Simulation summary

[DFT (PBEsol)] BaCd2Pb3S6 in C2/m, #12: compression modulus = 59 GPa
[SCAN+rVV10] Be2Si2P3Sb in C2: V/N = 18.2 A^3/atom
[hybrid DFT (HSE06)] Sc3Ni2Zn in P4/mmm: E_form = -0.48 eV per atom
[DFT (r2SCAN)] Si5CGe4 in I-4m2, #119: calculated bandgap = 0.00 eV
[DFT (LDA)] BaSrAlNbO6 in F-43m, #216: arithmetic mean of the Voigt and Reuss shear moduli = 117.4 GPa, aggregate Young's modulus Y (VRH) = 292.4 GPa, highest Γ-point phonon frequency of the simulation cell = 810.6 cm⁻¹, Poisson's ratio νH in the Hill approximation = 0.245, polycrystalline longitudinal sound velocity = 7.490 km s⁻¹, polycrystalline transverse sound velocity = 4.352 km s⁻¹
[PET-OMat-S (machine-learned potential)] CuNiSb in P4/nmm: V/N = 15.6 A^3/atom
[SCAN] InGa5P6 in R3, #146: calculated bandgap = 1.57 eV
[LAK] InSnSb in P3m1, #156, +0.75% uniaxial strain along [0001]: D(E) averaged from about 0.2 eV below to about 0.2 eV above EF = 0.360 states/eV per atom, avg. Fermi velocity vF = 7.405 10⁵ m/s
[GFN1-xTB (tight binding)] In2Al3As3P2 in R3m, -1% biaxial strain in the (0001) plane: V/N = 23.0 A^3/atom
[SevenNet-0 (machine-learned potential)] Sc3N2 in R-3m, #166 (remark: without LO-TO splitting): highest Γ-point phonon frequency = 565 cm⁻¹
[PBEsol+SOC] RbOsF6 in R-3m, #166: calculated bandgap = 0.91 eV
[DFT (r2SCAN)] PbCd3SeS3 in Cm: E_form = -0.70 eV per atom
[DFT (r2SCAN)] SrAgZn in Imm2, #44: E_form = -0.27 eV per atom
[DFT (r2SCAN)] BaMg2N2 in P-3m1, #164: V/N = 15.7 A^3/atom
[hybrid DFT (HSE06)] ordered Ga0.2Al0.8N in I4/m, #87, +0.5% uniaxial strain along [001]: calculated lowest direct bandgap = 5.215 eV
[DFT (r2SCAN)] MnPdCuGe2 in I-4m2, #119: volumetric mass density = 7.680 g/cc, mean nearest-neighbour (NN) spacing = 2.519 Å, length of lattice vector a = 3.800 Å, c-axis length = 11.09 Å, average distance from the Mn site to its 16 nearest neighbors = 3.146 Å